Q: What does harmonic transition-state theory on RPBE//rev-vdW-DF2 give for the reaction CHCHCHCHCCHCH* + O* → CHCHCCHCHCHC* + OH* on the Rh(100) surface?
A: The log10 of the site-normalized forward rate constant in s⁻¹ at unit coverages, 200 °C is 4.6, the log10 of the site-normalized forward rate constant in s⁻¹ at unit coverages, 300 °C is 6.0, the log10 of the site-normalized forward rate constant in s⁻¹ at unit coverages, 400 °C is 7.0 and the lg(k$_{rev}$/s⁻¹) at 300 °C, site-normalised, unit coverages is 3.3.

Q: What does r²SCAN give for an In atom (bonded to 6 O; 3.84 Å from the defect) at an O vacancy holding one H (charge +1; as H on metal; the missing O was bonded to 1 Ga and 3 Zn; nearest metals Ga at 1.8 Å, Zn at 2.1 Å, Zn at 2.4 Å, Zn at 2.5 Å and In at 3.2 Å) in amorphous In-Ga-Zn oxide (In:Ga:Zn = 3:2:1) (remark: not checked against measurements; a learned potential made the glass; without the cell's charged background, about 0.2 eV higher per unit of positive charge; with the core hole its sign may differ)?
A: The In 1s binding energy shift in the initial-state approximation, relative to the In mean in the pristine film is -0.05 eV and the In 1s binding energy shift without final-state effects, relative to the same atom in the absence of the defect is -0.19 eV.

Q: What does r²SCAN give for the V_C–N complex in Ti$_{2}$AlC [P6$_{3}$/mmc] (N neighboring 6 Ti, incl. C vacancy formation, μ_N from N$_{2}$(g), μ_C from pure C) (remark: not checked against measurements)?
A: The dissolution energy neglecting zero-point vibrations is -2.08 eV and the dissolution energy including zero-point vibrational energy is -2.06 eV.

Q: What does HSE06 ΔSCF on r2SCAN geometries give for the O atom (of those within 4 Å) whose 1s level changes most at an O vacancy holding one H (charge -1; with two electrons trapped on metals) in amorphous Ga$_{2}$O$_{3}$ (a-Ga$_{2}$O$_{3}$) (remark: not checked against measurements; a learned potential made the glass; some sites aren't minima in HSE06; some sites include a lasting rearrangement of the glass)?
A: The dispersion (1 s.d.) of oxygen 1s core-level shifts among 27 sites is 0.52 eV.

Task: estimate the HISS result for the $\mathrm{V_{Zr}}$-$\mathrm{V_{O}}$ associate in HfZrO$_{4}$ [Pc] (O site, 2 Hf + 2 Zr neighbours at a mean 2.19 Å, net moment 0 μB at charge +2 and 1 μB at charge +1, metastable form at charge +1) (remark: a lower electronic state was found; such values missed their lab check).
Answer: energy released on relaxing charge state +2 from the equilibrium geometry of charge state +1 to its own 3.20 eV

Q: What does r²SCAN give for an As vacancy near the interface of In$_{0.5}$Al$_{0.5}$As strained in-plane to the In$_{0.5}$Ga$_{0.5}$As(001) lattice (0.7 Å into the In0.5Ga0.5As from interface 1, at a site bonded to 1 Al + 1 Ga + 2 In) (remark: one site in one model; one charge is only metastable; the same calculation in HSE06 missed its lab check)?
A: The defect transition level (+3/+1) above E$_{V}$ of In$_{0.5}$Ga$_{0.5}$As is -0.53 eV, the defect transition level (+1/0) above E$_{V}$ of In$_{0.5}$Ga$_{0.5}$As is 0.51 eV, the defect transition level (+1/-1) above E$_{V}$ of In$_{0.5}$Ga$_{0.5}$As is 0.50 eV, the defect transition level (0/-1) above E$_{V}$ of In$_{0.5}$Ga$_{0.5}$As is 0.48 eV and the defect transition level (-1/-2) above E$_{V}$ of In$_{0.5}$Ga$_{0.5}$As is 0.91 eV.

Task: estimate the PBEsol ΔSCF on r2SCAN+rVV10 geometries result for a C atom (bonded to 3 H and Si; one of 3 alike) of intact adsorbed SiMe3(NEt2) on bare Ru(0001) (coverage 0.99 per nm²) (remark: not checked against measurements; the hole is probably overscreened in this small cell; a charge-transfer final state, so the main line may lie higher).
Answer: core-level C 1s binding-energy shift (relative to C bonded to 3 H and Si in gaseous SiMe3(NEt2), after adding the adsorbate-free surface's work function) 0.51 eV

Q: What does optB86b-vdW give for a GaSe-like AlSe monolayer supported on a polar α-In$_{2}$Se$_{3}$-like Ga$_{2}$Se$_{3}$ monolayer (1×1 over 1×1 cells, polar monolayer strained to match, polarization oriented toward GaSe-type AlSe on the side with the fourfold-coordinated metal) (remark: not checked against measurements)?
A: The electric potential of the vacuum above relative to the vacuum below is 1.169 V.

Task: estimate the HSE06 result for interstitial O near the interface of SiO2 on Si(111) (5.6 Å into the amorphous SiO2 from interface 2, bonded to 2 Si at charge 0, bonded to 2 Si at charge -2) (remark: one site in one model; the defect moves or rebonds away from this site).
Answer: net magnetic moment (spin only) in charge state -1 1 Bohr magnetons, distance from the O atom to its nearest bonded neighbor, Si, in the -1 charge state 1.596 angstrom, net atomic charge on the O atom from IAO population analysis, charge state -1 -0.89 e and largest Hirshfeld-projected spin on any one atom, an O atom, charge state -1 0.81 Bohr magnetons

Task: estimate the HSE06 result for Na interstitial near the SiO$_{2}$/Si$_{3}$N$_{4}$ interface (z = 4.4 Å into a-Si$_{3}$N$_{4}$ (z = 0 at interface 2), nearest bonded atoms 4 N at q = +1 and 4 N at q = -1) (remark: one site in one model; a metastable level; this method missed its lab check).
Answer: optical (vertical) transition level ε$_{opt}$(+1→0) with respect to the valence band maximum of amorphous Si$_{3}$N$_{4}$ 4.26 eV, Franck-Condon shift in the final state of the +1 → 0 charge transition 1.40 eV, optical (vertical) transition level ε$_{opt}$(0→+1) with respect to the valence band maximum of amorphous Si$_{3}$N$_{4}$ 1.22 eV, Franck-Condon shift in the final state of the 0 → +1 charge transition 1.64 eV and configuration coordinate displacement ΔQ for the +1/0 transition 3.3 amu^½ Å

Q: What does r2SCAN ΔSCF give for the $\mathrm{Y_{Zr}}$-$\mathrm{Nb_{Zr}}$ associate in monoclinic ZrO$_{2}$ (charge 0, atom: Y with 7 O at 2.16 to 2.33 Å, part of the defect) (remark: such values missed their lab check, which had only other elements)?
A: The Y 3d core-level binding energy shift relative to substitutional Y on the Zr site in charge state -1 is 0.28 eV, the Y 3d BE shift due to initial-state effects, relative to the Y-on-Zr defect at q = -1 is 0.29 eV and the final-state screening term in ΔE$_{B}$(Y 3d) relative to Y_Zr(q = -1) is -0.01 eV.

Task: estimate the DD-PBE0 result for monoclinic HfO$_{2}$ (101) twin boundary, La on Hf site (charge number -1, interfacial solute concentration of one atom per 0.82 nm^2) (remark: not checked against measurements; no finite-size charge correction).
Answer: solute segregation energy to the energetically preferred site from a substitutional site in bulk HfO$_{2}$ (negative if bound) -0.78 eV

Q: What does LDA give for S-for-anion substituted Pca21 HfO$_{2}$, 3.12% of the anion sites (fully relaxed Hf$_{32}$O$_{62}$S$_{2}$ supercell) (remark: not checked against measurements)?
A: The cell parameter a is 5.214 angstrom, the cell parameter b is 5.013 angstrom and the unit-cell edge c is 5.007 angstrom.

Q: What does HSE06 give for interstitial O near the interface of amorphous SiO2 on amorphous InGaZnO4 (1.8 Å into the amorphous SiO2 from interface 1, bonded to 2 Si at charge +2, bonded to 2 Si at charge -2) (remark: one site in one model)?
A: The net magnetic moment (spin only) in charge state 0 is 0.00 Bohr magnetons, the distance from the O atom to its nearest bonded neighbour, O, charge state 0 is 1.459 angstrom and the net atomic charge on the O atom from IAO population analysis, charge state 0 is -0.47 e.

Q: What does optB88-vdW//rev-vdW-DF2 give for the elementary step CCHNH* → CCHN* + H* at the Co/Si-terminated (110) surface of CoSi$_{2}$ (remark: not checked against measurements)?
A: The ΔE$_{r}$ (each adsorbed species calculated separately) is 0.19 eV.

Q: What does harmonic transition-state theory on rev-vdW-DF2 give for SiH$_{2}$Cl$_{2}$* → SiH$_{2}$Cl* + Cl* on the Si-terminated NbSi$_{2}$(10-12) surface with 7.8 CH$_{3}$/nm² preadsorbed (cell cross-section 1.53 nm^2) (remark: this method missed its lab check on clean surfaces' barriers; the surface itself rearranges; it may split as it lands; the layer rearranges into a higher form than its reference, and a lower one may exist; may include a further rebuilding of the surface)?
A: The log10 of the forward rate coefficient in s⁻¹ at 200 °C is 1.4, the log10 of the forward rate coefficient in s⁻¹ at 300 °C is 3.0 and the log10 of the forward rate coefficient in s⁻¹ at 400 °C is 4.1.

Q: What does HSE06 on r2SCAN geometries give for an In atom (bonded to 6 O; 3.69 Å from the defect) at interstitial H (charge -1; as a hydroxyl; nearest metals Zn at 2.3 Å, Zn at 2.4 Å, Zn at 2.4 Å, In at 2.7 Å and Zn at 2.8 Å) in amorphous In-Zn oxide (In:Zn = 1:3) (remark: such values missed their lab check, which had only other elements; a learned potential made the glass; it may ionize in a larger cell; metals trap two of the electrons, and in HSE06 such forms are almost never as stable as charge +1; includes a lasting rearrangement of the glass)?
A: The C_Q (e²qQ/h) of ¹¹⁵In is 323 MHz.

Q: What does r2SCAN+rVV10 give for the reaction H* + H* → H2(g) (recombinative desorption) at two bonded surface atoms (Ga-H and N-H) on otherwise bare GaN(10-10) with its in-plane lattice constants changed by +1.5% (periodic surface cell, 1.35 nm²) (remark: not checked against measurements)?
A: The overall reaction energy, products separated is 1.90 eV, the ΔE$_{rxn}$ (adsorbed products, before desorption) is 1.75 eV and the energy of desorption of the gaseous product is 0.15 eV.

Task: estimate the HSE06 result for a $\mathrm{Y_{La}}$ center in hexagonal La$_{2}$O$_{3}$ [P-3m1] (charge +1, spin 1/2, about C1 symmetry, nucleus: Y with 7 O at 2.19 to 2.92 Å, part of the defect, 2.92 Å from the atom with the most spin).
Answer: atomic spin population (Voronoi partitioning) -0.004 electrons, site-projected net spin of s character (PAW sphere) -0.001 electrons, PAW-sphere p spin population of the atom -0.002 electrons, atomic d spin population ρ$_{d}$ (PAW sphere) -0.004 electrons and f-electron spin density integrated over the atomic PAW sphere 0.001 electrons

Q: What does LAK on r2SCAN geometries give for an O atom (bonded to 3 In at 2.03 to 2.18 Å) in amorphous In-Zn oxide (In:Zn = 2:1) (defect-free, quenched sample 5) (remark: such values missed their lab check; a learned potential made the glass)?
A: The ¹⁷O quadrupolar coupling constant C_Q is 2.35 MHz.

Q: What does LAK on r2SCAN geometries give for an O atom (bonded to 2 In and 2 Zn; 3.10 Å from the defect) at an O vacancy holding one H (charge +1; as H on metal; the missing O was bonded to 1 Ga and 3 Zn; nearest metals Zn at 1.8 Å, Zn at 2.0 Å, Zn at 2.3 Å, Ga at 2.9 Å and Zn at 3.4 Å) in a-In–Ga–Zn–O with cation ratio In:Ga:Zn = 2:1:3 (remark: such values missed their lab check; a learned potential made the glass)?
A: The ¹⁷O quadrupolar coupling constant C_Q is 2.98 MHz.

Q: What does CCSD(T)//ωB97X-D3(BJ) give for the gas-phase ion-pair formation e⁻ + Se(OH)(OtBu) → Se(OH)⁻ + OtBu⁺ (rearranged) + e⁻ (remark: not checked against measurements)?
A: The thermodynamic threshold energy at 0 K is 6.76 eV.

Q: What does ωB97M-V/C-PCM//B3LYP-D4 give for the aqueous cleavage of the Si-O bond of Si(OSi(OH)3)2F-OSi(OH)3 (a cluster model of SiO2) by OH⁻ (associative alternative to the lowest reaction path identified, at 1 M etchant with 3 more explicit waters) (remark: this method missed its lab check)?
A: The Gibbs energy of activation at 25 °C taken as the largest increase from the reactants or any preceding minimum is 59.2 kJ/mol.

Task: estimate the r2SCAN on r2SCAN+rVV10 geometries result for the reaction As-Se + H2 → As-H + H-Se of one molecule with one As-Se bond in non-crystalline As$_{2}$Se$_{3}$ (for the bond with the lowest-lying transition state identified) (remark: barely checked against measurements; a learned potential made the glass; probably about 0.2 eV too low, to judge by coupled cluster on molecules).
Answer: E$_{a}$ (from the molecule's lowest state next to the bond) 0.87 eV

Task: estimate the TASK on r2SCAN geometries result for rutile-phase GeO$_{2}$ (space group P42/mnm) with 2.08% of the O atoms replaced by Cl (1.5×10²¹ cm⁻³) (neutral dopants in a periodic supercell, undoped r2SCAN lattice parameters, without SOC) (remark: not checked against measurements).
Answer: root-mean-square matrix element for electron scattering by dopants, multiplied by the cell volume, at wavevector transfer 0.73 Å⁻¹ and 1.54 eV from the band edge 72 eV Å³

Q: What does r2SCAN on HSE06 geometries give for Si on Hf's site next to Si on Hf's site in HfSiO4 [I41/amd] (charge +2, spin 1, about C1 symmetry, nucleus: O with 1 Si at 1.63 Å and 2 Hf at 2.12 to 2.33 Å, 4.45 Å from the atom with the most spin)?
A: The C$_{Q}$(¹⁷O) is -2.35 MHz and the atomic spin population (Voronoi partitioning) is 0.070 electrons.

Q: What does r²SCAN give for an In atom (bonded to 6 O; 3.06 Å from the defect) at interstitial H (charge -1; as a hydroxyl; nearest metals Zn at 2.4 Å, Zn at 2.5 Å, In at 2.9 Å, Zn at 3.0 Å and In at 3.1 Å) in amorphous In-Zn mixed oxide with a molar In-to-Zn ratio of 1:2 (remark: not checked against measurements; a learned potential made the glass; it may ionize in a larger cell; metals trap two of the electrons, and in HSE06 such forms are almost never as stable as charge +1; includes a lasting rearrangement of the glass; without the cell's charged background, about 0.2 eV higher per unit of positive charge; with the core hole its sign may differ)?
A: The In 1s binding energy shift in the initial-state approximation, relative to the In mean in the pristine film is -0.42 eV and the In 1s binding energy shift without final-state effects, relative to the same atom in the absence of the defect is -0.56 eV.

Q: What does RPBE//rev-vdW-DF2 give for Ni(tmeda)(C2H5)Cl adsorbed on Al-terminated Ni2Al3(10-11) (tmeda: tetramethylethylenediamine) (remark: the same calculation in rev-vdW-DF2 missed its lab check; a bond is so stretched that an adsorbate may be little more than its pieces; a pose with a barely broken bond is lower; some starts fell apart, so it may be short-lived)?
A: The formation energy with Ni(s), CH$_{4}$(g), NH$_{3}$(g), HCl(g) and H$_{2}$(g) as reference species is 7.21 eV.

Q: What does r²SCAN give for an O atom (bonded to 2 Ga and 1 Zn; 2.78 Å from the defect) at an O vacancy holding one H (charge +1; as H on metal; the missing O was bonded to 1 In and 2 Ga; nearest metals Ga at 1.7 Å, In at 2.7 Å, Ga at 2.9 Å, Ga at 3.0 Å and Zn at 3.1 Å) in a-In–Ga–Zn–O with cation ratio In:Ga:Zn = 1:2:1 (remark: not checked against measurements; a learned potential made the glass; without the cell's charged background, about 0.2 eV higher per unit of positive charge; with the core hole its sign may differ)?
A: The O 1s binding energy shift in the initial-state approximation, relative to the O mean in the pristine film is 0.29 eV and the O 1s binding energy shift without final-state effects, relative to the same atom in the absence of the defect is 0.03 eV.

Task: estimate the ωB97M-V/SMD//B3LYP-D4 with no outer waters and a literature proton hydration energy result for the aqueous-phase deprotonation reaction [Co(NO$_{3}$)(H$_{2}$O)$_{5}$]²⁺ → [Co(NO$_{3}$)(OH)(H$_{2}$O)$_{4}$]⁺ + H⁺ (ligand, in any protonation state: nitrate) (remark: this method missed its lab check; the method's mean absolute error on like measurements is 4.1 log units; a closed shell was kept, though an open one is lower).
Answer: dissociation constant (pKa, 25 °C) -3.8 and ΔG° of reaction at 25 °C -21.8 kJ/mol

Task: estimate the harmonic transition-state theory on rev-vdW-DF2 result for the reaction Ni(CH3N(CH3)CH2C(CH3)O)(dmap)* → Ni(dmap)* + CH3N(CH3)CH2C(CH3)O* on Al-terminated NiAl(100) (dmap: 1-dimethylamino-2-propoxide) (remark: this method missed its lab check on barriers; an earlier saddle may be higher).
Answer: lg(k$_{rev}$/s⁻¹) at 300 °C, site-normalised, unit coverages -2.1

Task: estimate the rev-vdW-DF2 result for the band of the symmetric C-H stretch of CH3 bonded to three Mo (one mode per cell) at the reacting site after the step GaMe3 → GaMe2* + Me* on clean Mo(110) (supercell cross-section 1.1 nm²) (remark: such values missed their lab check in r2SCAN+rVV10; the product may have lower forms).
Answer: ν̃_harm 2636 cm^-1